Calculated properties

Crystal & Space group & Theory & Remark & Energy of mixing ΔE$_{mix}$ (reference states: Sb$_{4}$Te$_{3}$ and As$_{4}$Te$_{3}$, both in space group R$\bar{3}$m) [meV per atom] \\
\hline
Sb$_{3}$AsTe$_{3}$ & Pm & optB88-vdW & doubtful: it includes the strain energy of another functional's geometry & 1.966 \\